[r2SCAN] ScRuCuAl (Pmmm): quadrupole coupling size (Ru) = 152 MHz, highest NQR line (Ru) = 45.7 MHz, field gradient Vzz (Cu) = 2.48 ×10²¹ V/m², field gradient's asymmetry (Cu) = 0.10, quadrupole coupling size (Cu) = 13.2 MHz, highest NQR line (Cu) = 6.61 MHz
[r2SCAN] Cu4PdS4 (I-42m): electrons per atom (filled shells, Cu 3d) = 9.6, band centre from the Fermi level (filled shells, Cu 3d) = -2.73 eV, electrons per atom (filled shells, Pd 4d) = 9.1, band centre from the Fermi level (filled shells, Pd 4d) = -3.29 eV, electrons per atom (filled shells, S 3p) = 4.8, band centre from the Fermi level (filled shells, S 3p) = -4.06 eV
[HSE06] RaSrN4 (C2): sizes of the largest moments within atomic spheres (N) = 0.28 μB
[r2SCAN] V5Fe6Zn (Immm): site moments (Zn) = -0.03 μB
[r2SCAN] Nb6CP2 (P21/c): resistivity times mean free path along worst axis = 28.2 ×10⁻¹⁶ Ω m²
[r2SCAN+rVV10] MgSnBi2 (I-42d): calculated band gap with spin-orbit coupling = 0.00 eV
[HSE06] Tl2Te3O7 (P-1): calculated least direct gap = 3.77 eV, calculated band gap with spin-orbit coupling = 3.57 eV, calculated least direct gap with spin-orbit coupling = 3.68 eV
[r2SCAN+rVV10] Cs2BaIn2I6 (C2/m): mean Bader basin volume (Cs) = 42.7 Å³, mean Bader basin volume (Ba) = 29.5 Å³, mean Bader basin volume (In) = 36.0 Å³, mean Bader basin volume (I) = 59.2 Å³
[r2SCAN+rVV10] C15H11NO2S6 (P-1): nearest neighbours (C–H) = 1.08 Å, nearest neighbours (C–C) = 1.34 Å, nearest neighbours (C–N) = 1.34 Å, nearest neighbours (C–O) = 1.36 Å, nearest neighbours (C–S) = 1.73 Å
[r2SCAN] Ca3Sn2S7 (Pbam): mean Bader charge (Ca) = 1.56 e, mean Bader charge (Sn) = 1.60 e, mean Bader charge (S) = -1.13 e
[r2SCAN+rVV10] Ba12Ga3O4 (Im-3): electrons per atom (filled shells, O 2p) = 5.3, band centre from the Fermi level (filled shells, O 2p) = -3.81 eV
[r2SCAN] Ti6IrSe2 (P-62m): shear modulus = 72.3 GPa, Young's modulus = 187 GPa, Poisson ratio = 0.29, density = 7.28 g/cm³, hydrostatic bulk modulus = 148 GPa, universal anisotropy index = 0.08